At the r2SCAN meta-GGA level, TaRu<sub>2</sub> (Pnma) shows a nearest neighbours (Ta–Ru) of 2.61 Å. At the r2SCAN+rVV10 level, C<sub>2</sub>H<sub>10</sub>ClN<sub>2</sub>O<sub>2</sub>P (P2<sub>1</sub>) shows a nearest neighbours (H–N) of 1.04 Å, a nearest neighbours (C–H) of 1.09 Å, a nearest neighbours (P–O) of 1.50 Å and a nearest neighbours (H–Cl) of 2.17 Å. According to r2SCAN meta-GGA, Y<sub>2</sub>IrSi<sub>3</sub> (Fmmm) has a nearest neighbours (Ir–Si) of 2.33 Å, a nearest neighbours (Y–Ir) of 3.08 Å and a nearest neighbours (Y–Si) of 3.10 Å. At the r2SCAN meta-GGA level, Pd<sub>9</sub>CuAu<sub>2</sub> (P4/mmm) shows a nearest neighbours (Pd–Cu) of 2.69 Å, a nearest neighbours (Pd–Pd) of 2.69 Å and a nearest neighbours (Pd–Au) of 2.78 Å. At the r2SCAN meta-GGA level, hcp Ag (P6<sub>3</sub>/mmc) shows a nearest neighbours (Ag–Ag) of 2.90 Å. At the r2SCAN+rVV10 level, C<sub>2</sub>H<sub>10</sub>Ce<sub>2</sub>F<sub>10</sub>N<sub>2</sub> (C2/c) shows a nearest neighbours (N–H) of 1.03 Å, a nearest neighbours (H–C) of 1.09 Å, a nearest neighbours (H–F) of 1.68 Å and a nearest neighbours (Ce–F) of 2.20 Å. At the r2SCAN meta-GGA level, ordered Ba<sub>0.875</sub>Sr<sub>0.125</sub> (Fm-3m) shows a nearest neighbours (Ba–Ba) of 4.53 Å and a nearest neighbours (Ba–Sr) of 4.53 Å. According to r2SCAN meta-GGA, La2NiPt3P4 (P-4m2) has a nearest neighbours (Pt–P) of 2.41 Å, a nearest neighbours (Ni–P) of 2.46 Å and a nearest neighbours (La–Ni) of 3.19 Å.